Calculated properties

* C15H26O3S in P1, pressure: 0.5 GPa: sX-LDA calculated smallest direct gap 5.520 eV
* Bi2TeO6 in Cmce, uniaxial strain ∥ [010]: +1%: DD-r2SCANH calculated smallest direct gap 3.236 eV
* ordered Cs2AgP0.5As0.5 in Amm2, under biaxial strain of +1.6% in the (100) plane, other dimensions fixed: revPBE0 calculated smallest direct gap 2.409 eV
* ZnBaO2 in P3_121, under biaxial strain of -2.4% in the (10-10) plane, other dimensions fixed: DSH calculated smallest direct gap 5.376 eV